{"compound": "TlYS2", "space_group": "#166", "method": "r2SCAN meta-GGA", "volume [Å³/atom]": 26.2}
{"compound": "CsRbPdCl6", "space_group": "#216", "system": "Cu_{i}^0, 36-site supercell, all Δμ = 0 relative to the elemental phases", "method": "DFT (PBEsol)", "formation energy [eV]": -0.32}
{"compound": "ZnS", "space_group": "P42/mnm", "system": "(001) surface, 7.6 Å film", "method": "PBE+D3(BJ)", "ionization energy [eV]": 6.16, "experiment": "ZnS (phase not stated): ionisation energy = 7.5 eV (photothreshold)"}
{"compound": "Ti2C", "space_group": "#141", "system": "P_{C}, substituted fraction x = 1/8", "method": "MACE-MPA-0 (machine-learned potential)", "substitution energy [eV]": 0.70}